1. Ag [Fm-3m], migration of a substitutional Ni impurity atom into a neighboring V_Ag, migration path of 2.9 Å, initial-to-final site vector (0, 0.5, 0.5) in crystal coordinates: PBEsol (remark: not checked against measurements; not relaxed in its magnetic state) energy barrier Eb 0.89 eV
2. Ta [Im-3m], migration of a substitutional Cu impurity atom into a neighboring V_Ta, migration path of 2.86 Å, initial-to-final site vector (0.5, 0.5, 0.5) in crystal coordinates: PBEsol (remark: not checked against measurements) energy barrier Eb 0.77 eV
3. Cu [Fm-3m], vacancy-mediated jump of one V solute atom into an adjacent vacant Cu site, migration path of 2.53 Å, initial-to-final site vector (0, 0.5, 0.5) in crystal coordinates: RPBE (remark: not checked against measurements; sensitive to the k-points; not relaxed in its magnetic state) energy barrier Eb 0.54 eV
4. Rh [Fm-3m], jump of one solute Ag atom into a neighboring Rh vacancy, 2.69 Å jump with fractional vector 0, 0.5, 0.5: PBEsol (remark: not checked against measurements) energy barrier Eb 1.06 eV
5. Ru [P63/mmc], migration of a substitutional Al impurity atom into a neighboring V_Ru, migration path of 2.64 Å, initial-to-final site vector (0.33, 0.67, 0.5) in crystal coordinates: RPBE (remark: not checked against measurements) energy barrier Eb 0.79 eV